First-principles data

Formula, Symmetry, Case, Method, Remark, Result
"germanium (100) surface (2×1) whose dimers each carry one hydrogen atom and one OH group, with all the groups on the same side of the row", -, "Cl atom (in Cl3Zr; bonded to Zr; one of 3 alike) of the adsorbed product of the step O-H* + ZrCl4 → O-ZrCl3* + HCl, at a coverage of 0.78/nm²", HSE06 ΔSCF on r2SCAN+rVV10 geometries, "its lab check passed, but had no case like this; the product may have lower forms", "Cl 2p3/2 core ionization energy (relative to the vacuum level of the surface with no adsorbate, calibrated using one experimental peak) 202.91 eV"
wurtzite Al0.67Sc0.33N with Mg on 2.08% of the cation sites and Si on 2.08% of the cation sites, -, "stress-free, one quasi-random Al30Sc16SiMgN48 cell, uniform polarization reversal through the layered hexagonal structure", DFT-PBEsol, not checked against measurements, switching barrier Eb 55.5 meV per formula unit; energy difference between the reversed and initial states at fixed dopant positions 5.9 meV per formula unit; half of the polarisation reversal 2P_s along the c-axis 109.1 μC/cm2
monoclinic HfO2, P21/c, "Sn on Hf's site next to interstitial H, net spin 0 μB at charge +1 and 1 μB at charge 0", DD-r2SCAN, one charge is never the lowest (negative U); the host also self-traps holes; such values missed their lab check, "vertical PL energy, valence band hole captured by the defect at q = 0 3.56 eV; vertical hole photoionization energy of the defect in charge state +1 6.22 eV"
HfI₂(a) → HfI(a) + I(a) on HfN(100)-Hf/N, -, -, optB88-vdW//rev-vdW-DF2, this method puts whole depositions too far uphill, reaction energy with each species adsorbed separately 0.66 eV
amorphous HfO2 on monolayer MoS2, -, O atom (bonded to 3 Hf at 2.12 to 2.29 Å; 0.0 Å from the defect's centre; 2.0 Å into the amorphous HfO2 from the interface) at an O dangling bond (backed by three Hf) (charge 0; spin moment 1 μB; 2.0 Å into the amorphous HfO2 from the interface) in a stack, r2SCAN ΔSCF on HSE06+D3(BJ) geometries, atoms' shifts narrowly missed their lab check; one small model of the interface; the mean of any spin-split line; the carrier is trapped on other atoms nearby, "ΔBE (O 1s, same atom, with defect minus without) -2.24 eV"
amorphous In-Ga oxide (In:Ga = 2:1), -, "O atom (bonded to 3 In and 1 Ga; 3.20 Å from the defect) at interstitial H (charge -1; as H on metal; nearest metals In at 2.0 Å, In at 2.0 Å, Ga at 3.0 Å, Ga at 3.2 Å and In at 3.5 Å)", DFT-r2SCAN, "not checked against measurements; a learned potential made the glass; usually not the lowest form at this charge; includes a lasting rearrangement of the glass; without the cell's charged background, about 0.2 eV higher per unit of positive charge; with the core hole its sign may differ", "ΔEB(O 1s, initial state) with respect to the pristine-film O average -0.01 eV; initial-state oxygen 1s core-electron binding energy minus that of the same atom without the defect 0.00 eV"
the reaction SiCl3CH3* → SiCl2CH3* + Cl* on Co(0001), -, -, optB88-vdW//rev-vdW-DF2, not checked against measurements, reaction energy with each species adsorbed separately -1.41 eV
transition state of the gas-phase reaction MoCp2 + B(OH)(OSiH3)2 → MoH(OB(OSiH3)2)Cp2, -, triplet path; second reactant: a molecular model of boron's hydroxyl; surface modeled: silica, ωB97X-D3(BJ), -, unsigned imaginary frequency νi 803 cm⁻¹; Hirshfeld charge of the first reactant fragment 0.55 e; integrated spin density on the atoms of reactant 1 1.88
an extra F atom in amorphous Ru80P20, -, "mean over cells, without zero-point energy", DFT-r2SCAN, not checked against measurements; leaves out a cell with no converged saddle; for H in metallic glasses such barriers are mostly above the measured ones; a learned potential made the glass, permeability activation energy EΦ per atom referenced to F₂(g) 0.98 eV
clean InAs(110) slab, -, "etch step *InCl + Cl2(g) → *InCl-Cl + Cl (on 1 As), where Cl is shared with In (Cl2 splitting its Cl-Cl bond; once the site has reacted with 1 Cl2), cell area 1.57 nm²", RPBE//r2SCAN+rVV10, not checked against measurements; a barrierless path may exist; a higher saddle may lie on the way; a lower path may exist; the saddle covers only a later part of the step, "forward activation energy, relative to the initial state (IS) 0.49 eV; ΔETS (relative to the separated reactants) -1.47 eV"
wurtzite aluminum nitride, P6₃mc, "complex formed by a hafnium atom occupying an aluminum lattice site and an aluminum vacancy, charge -1, spin 1/2, about C1 symmetry, nucleus: Al with 4 N at 1.88 to 1.90 Å, 4.6 Å from the atom with the most spin", DFT-HSE06, -, aluminum-27 nuclear quadrupole coupling eQV_zz/h 1.87 MHz; electric field gradient asymmetry parameter 0.23; spin-up minus spin-down electron count in the atom's Voronoi cell 0.004 electrons; s contribution to the site's PAW-sphere spin magnetisation 0.001 electrons; atomic p spin population ρp (PAW sphere) 0.002 electrons; d contribution to the site's PAW-sphere spin magnetisation 0.001 electrons
"shorted Hf₀.₅Zr₀.₅O₂ FeCAP (Pca21 phase, (001) orientation) with RuAl(110) on both sides", -, "8 cation planes thick, ordered alloy, CsCl-type RuAl strained to fit the film, abrupt single-domain model, polarization counted from cubic fluorite, with 1/2 O removed and 1/2 N added for each outermost cation at its top interface, polarized away from the top interface", TASK on r2SCAN+rVV10 geometries, the same calculation in HSE06 missed its lab check, conduction-band offset from the electrode Fermi level (P away from the interface) 1.98 eV; φBn at the interface where P points from the film into the electrode 1.99 eV; hole SBH at the interface on the tail side of the polarization vector 3.36 eV; φBp at the interface where P points from the film into the electrode 3.35 eV
orthorhombic nickel monosilicide, Pnma, "random distribution of Sb on the Si sublattice, 3.1 defects per 100 lattice sites, i.e. 6% of the Si sublattice, static lattice, directionally averaged", r2SCAN + Kubo-Greenwood on PBEsol geometries, "over 15% unsure, as the sampled cells differ; the extrapolation to zero broadening is over 20% unsure", electrical resistivity in the T → 0 limit 7.7 μΩ-cm; residual resistivity per unit defect concentration 2.5 μΩ cm per % of sites
"hydroxylated anatase-phase TiO₂ (001), terminal OH site density 4.7 per nm²", -, "reaction O-H* + TiF4 → O-TiF3* + HF (first ligand exchange), surface supercell of 1.28 nm²", HSE06-D3(BJ)//r2SCAN+rVV10, r2SCAN+rVV10 missed its lab check on barriers; the saddle covers only part of the step, "activation barrier from the adsorbed state 0.43 eV; energy of the transition state above the separated reactants -0.62 eV; reverse barrier height with respect to the products in their adsorbed state 0.13 eV; max(Ej − Ei) over all states i and later states j of the reaction path, including the desorbed state 0.65 eV"
interstitial hydrogen in amorphous indium tungsten zinc oxide (In:W:Zn = 3:1:2), -, mean of the samples, DFT-r2SCAN, "a learned potential made the glass; the activation energy is too high, to judge by measurements on In-Ga-Zn oxides", "long-range diffusion barrier relative to the most stable site, q = +1 1.26 eV"
"F adsorbed on clean cubic TaN(100), coverage 2.6 nm⁻²", -, cell area 0.77 nm², r2SCAN+rVV10, from a provisional projection; the starting surface has a lower form, "back-bond strength as mean ICOHP before modification, Ta–N bonds that stay intact at surface Ta bonding to 1 added F -4.08 eV"
(101) face of alpha-cristobalite SiO₂ carrying 4.9 hydroxyls per square nanometre as single silanols, -, "O atom (in C4FeO4; bonded to C; O-C 1.15 Å; one of 2 alike) of the adsorbed product of the step Fe(CO)5 → Fe(CO)4* + CO, at a coverage of 0.61/nm²", r2SCAN ΔSCF on r2SCAN+rVV10 geometries, "its lab check passed, but had no case like this; the product may have lower forms", initial-state O 1s chemical shift referenced to the substrate signal 1.05 eV
amorphous Ga-Zn-O with Ga:Zn = 1:2, -, "Ga atom (bonded to 4 O; 3.24 Å from the defect) at interstitial H (charge -1; as H on metal; nearest metals Zn at 1.6 Å, Zn at 2.0 Å, Zn at 2.4 Å, Ga at 2.5 Å and Ga at 2.9 Å)", DFT-r2SCAN, "such values missed their lab check; a learned potential made the glass; usually not the lowest form at this charge; includes a lasting rearrangement of the glass; the sign means little, as η is near 1", ⁷¹Ga C_Q 12.9 MHz; quadrupolar asymmetry parameter ηQ 0.90
BOC(CF₃)(CHC(CF₃)(O))* on Rh(100), -, -, optB88-vdW//rev-vdW-DF2, the same calculation in rev-vdW-DF2 missed its lab check, "formation energy referenced to gas-phase BH₃, H₂O, CH₄, HF and H₂ 5.29 eV"
polar orthorhombic ZrO₂ with Ce substituting for 12.5% of the cations, -, "biaxially strained (0%) (001) film, single Zr₂₈Ce₄O₆₄ SQS, coherent polarization reversal by exchange of the polar and nonpolar spacer layers", DFT (LDA), the same calculation in r2SCAN+rVV10 missed its lab check; real films switch at far lower fields, "intrinsic Ec from the steepest slope of the path (forward) 5.8 MV/cm; intrinsic switching field from the maximum slope of the energy path, backward 5.1 MV/cm"
adsorbate-free GaN(10-10), -, "ordered monolayer of the carboxylic acid C12H22O2 (R-COOH → RCOO* + H*, R = undec-10-enyl, H* on a surface anion), 1-molecule cell, 3.04 molecules/nm²", rev-vdW-DF2, this kind of calculation missed its lab check, "molecular layer thickness, taken as the vertical distance from the uncoated surface's top atom to the layer's top atom, H not counted 10.0 Å"
trigonal divanadium nitride, P-31m, iron atom occupying a vanadium lattice site, optB86b-vdW on r2SCAN geometries, not checked against measurements, "defect formation energy of dissolved Fe, chemical potentials fixed by bulk Fe and bulk V 1.68 eV"
the product complex of the gas-phase ligand exchange Ti(CH3)Cl3 + Al(C2H5)3 → Ti(C2H5)Cl3 + Al(C2H5)2(CH3), -, singlet, ωB97M-V//ωB97X-D3(BJ), not checked against measurements, relative enthalpy at 298 K (vs. separated reactants) -48.3 kJ mol⁻¹
hydroxylated (-111) facet of m-ZrO₂ bearing 2.3 terminal and 2.3 bridging OH groups plus 2.3 adsorbed H₂O per nm², -, "adsorbed product of the step O-H* + SiH3(NiPr2) → O-SiH3* + HNiPr2, at a coverage of 0.75/nm²", r2SCAN on r2SCAN+rVV10 geometries, the product may have lower forms, E_vac(with adsorbate) − E_vac(without adsorbate) 0.02 eV
gaseous Al(SiMe3)Cl2, -, name: dichloro(trimethylsilyl)aluminium, binary-encounter-Bethe (BEB) theory on G0W0 levels//ωB97X-D3(BJ), not checked against measurements, electron-impact TICS at 10 eV 0.0611 Å²; electron-impact TICS at 12 eV 0.638 Å²; electron-impact TICS at 15 eV 3.33 Å²; electron-impact TICS at 20 eV 9.17 Å²; electron-impact TICS at 30 eV 16.7 Å²; electron-impact TICS at 50 eV 22.2 Å²
the reaction Cu(hfac)(vtms)(g) + 2 Al(C2H5)3(g) → CuAl(s) + Al(C2H5)2(hfac)(g) + vtms(g) + 2 C2H4(g) + 2 C2H6(g), -, "hfac: hexafluoroacetylacetonate, vtms: vinyltrimethylsilane, SiC5H12", ωB97M(2) with measured sublimation enthalpies and rev-vdW-DF2's formation energy of the solid, the same calculation in ωB97M-V missed its lab check, ΔH_298K for the reaction -1.83 eV
HfZrO4, Pc, "Ga on Hf's site next to La on Hf's site, polar orthorhombic phase, Hf and Zr in alternate (001) planes, charge -1, spin 1/2, about C1 symmetry, nucleus: O with 1 O at 2.09 Å, 1 Hf at 2.13 Å and 2 Zr at 2.15 to 2.24 Å, with the most spin", r2SCAN on HSE06 geometries, this charge is never the stable one; in a test radical the isotropic part was over 25% off the all-electron value, isotropic ¹⁷O hyperfine constant A_iso -104 MHz; ¹⁷O anisotropic hfi parameter (A∥ − a)/2 -79.5 MHz
antipolar o-ZrO₂ (Pbca) with 3.12% Zn cation substitution compensated by 1.56% vacancies on the O sublattice, -, "polar-phase (111) in-plane lattice, ε∥ = +2%, this phase in its lowest-energy epitaxial orientation, single quasirandom Zr₃₁ZnO₆₃ supercell", r2SCAN+rVV10, not checked against measurements, pseudocubic short-axis length 5.087 Å; bpc (apc ≤ bpc ≤ cpc) 5.128 Å; longest pseudocubic lattice parameter 5.308 Å
polar orthorhombic HfO₂ (space group 29) with cation-site Be at 3.12% and compensating O vacancies on 1.56% of the O sublattice, -, "biaxially strained (0%) (001) film, single Hf₃₁BeO₆₃ SQS, coherent polarization reversal by exchange of the polar and nonpolar spacer layers", HSE06 on r2SCAN+rVV10 geometries, -, theoretical bandgap (at the transition state) 5.57 eV
carbon-doped AlSb (F-43m) with a dopant concentration of 2.7×10²⁰ atoms/cm³ (1.56% of the antimony replaced), -, "ordered doping with neutral centers, lattice parameters constrained to undoped r2SCAN+rVV10 values, excluding spin-orbit coupling", LAK on r2SCAN geometries, the same calculation in HSE06 missed its lab check, theoretical dopant-induced band-gap change ΔEg between host-derived band edges -0.044 eV
the reaction Mo(N(CH3)2)4* → Mo(CH3NCH2)(N(CH3)2)3* + H* on Si-terminated Mo5Si3(110), -, -, harmonic transition-state theory on r2SCAN+rVV10//rev-vdW-DF2, the same calculation in rev-vdW-DF2 missed its lab check on barriers, lg(k_fwd/s⁻¹) at 200 °C 3.3; lg(k_fwd/s⁻¹) at 300 °C 5.0; lg(k_fwd/s⁻¹) at 400 °C 6.2; base-10 logarithm of the per-site reverse rate constant in s⁻¹ at 300 °C and unit coverages 1.3; log10 of the reactive sticking coefficient at 300 °C 0.0
cubic InAl₃P₄, P-43m, "interstitial oxygen atom, chemically ordered alloy", DD-RSH-CAM, this charge state isn't settled, "nearest-neighbour O–P distance, charge state +2 1.65 Å; nearest-neighbour O–P distance, charge state 0 1.58 Å; nearest-neighbour O–Al distance, charge state -2 1.86 Å"